r2SCAN predicts that Pd9CuBi2 in P4/mmm has an a-axis lattice constant of 4.043 Å and a c-axis length of 11.88 Å. GAM predicts that PtRhLa2P2(11-20) surface in P-6m2 (8.3 Å film) (remark: doubtful: it includes the strain energy of another functional's geometry) has a specific surface energy of 1.00 J/m2. r2SCAN+rVV10 gives antimony substituting for tin in SnGe5Si2 in I-4 (1 in 5) a substitution energy E_sub of 0.83 eV. PBEsol predicts that Al3InSb4(0 1 0) surface in Cm (11.1 Å film) has a specific surface energy of 0.57 J/m2. r2SCAN+rVV10 predicts that chromium substituting for niobium in B1 niobium carbide (1 in 16) has a DOS near EF (about ±0.4 eV) of 0.367 states/eV per atom, a degree of spin polarisation around EF of 4.91 % and a largest local spin magnetic moment μ_spin of 2.313 Bohr magnetons. PBEsol gives bromine substituting for selenium (site 2 of 2) in Pb8S3Se4Te in P4/mmm (1 in 8) (remark: doubtful) a total spin moment ms of the cell of 0.210 Bohr magnetons and a largest local spin magnetic moment μ_spin of 0.026 Bohr magnetons. LAK gives cadmium substituting for zinc in SnZnAg2Te4 in I-42m (1 in 4) (remark: doubtful: it includes the strain energy of another functional's geometry) a substitution energy E_sub of -0.09 eV. r2SCAN predicts that Al2RhFe(1 1 0) surface in P4/mmm (8.2 Å film) has an average nearest-neighbor distance of 2.475 Å, a slab thickness between the outermost nuclei of 6.843 Å and a closest atom–atom distance of 2.445 Å.